{"formula": "ordered InSb0.25P0.75", "sg": "P-43m, #215", "xc": "DFT-LDA", "lattice constant a [Å]": 5.991, "density [g/cm³]": 5.203, "mean distance to the nearest neighbour [Å]": 2.576, "shortest distance from Sb to its first shell of neighbours [Å]": 2.719, "longest distance from Sb to its first shell of neighbours [Å]": 2.719}